Computed values

1. InGaZnO4 in the amorphous state, O atom (of a hydroxyl; neighbours Ga at 1.86 Å (which has 5 O), In at 2.17 Å (6 O); H at 1.035 Å; 1.03 Å from the defect) at interstitial H (charge +1; as a hydroxyl; nearest metals Ga at 2.3 Å, Zn at 2.6 Å, In at 2.8 Å, In at 2.9 Å and In at 3.0 Å): DFT-r2SCAN (remark: not checked against measurements; a learned potential made the glass; includes a lasting rearrangement of the glass; without the cell's charged background, about 0.2 eV higher per unit of positive charge; with the core hole its sign may differ) O 1s BE shift (initial state only) vs. mean O BE of the defect-free film 0.04 eV, ΔE_B(O 1s, initial state) with respect to the same site in the defect-free cell 0.31 eV